| crystal | space group | system | method | remark | result |
|---|---|---|---|---|---|
| Y₃BiO₇(001) | P-1 | top layer a half-occupied layer of Bi, then O | DFT-r2SCAN | - | occupied surface-state energy relative to the VBM 0.36 eV; direction-averaged surface stress (tensile positive) -0.8 N/m |
| W₅Mo(021) | Cmmm | top layer W, then W, W, W and W | DFT-r2SCAN | - | WF 3.99 eV |
| Ba₂OSe | Pmn2₁ | V_Ba center, Wyckoff site 2a, x = 0, y = 0.07, z = 0 | r2SCAN+rVV10 with HSE06 band edges | - | ZPL position for electron capture by a center of charge -1 1.92 eV; Franck–Condon relaxation energy on electron trapping by the -1 charge state 0.77 eV; mean energy of the phonons coupled to electron capture by a center of charge -1 18 meV; Huang–Rhys factor S (lower bound, electron capture, q = -1) 42.1; classical electron capture barrier ΔE_b (initial charge -1) 0.42 eV; E_em (radiative e⁻ capture, initial charge -1) 1.15 eV |
| B₀.₁₃₃Bi₁.₈₆₇Te₃ | R-3m | configurationally random alloy | r2SCAN+rVV10 | The cell didn't keep the structure that is given, since its atoms moved up to 1.2 Å from their sites, so its values are those of a distorted form | avg. interatomic distance for bonded Bi–Te pairs 3.16 Å; avg. interatomic distance for bonded B–Te pairs 3.21 Å |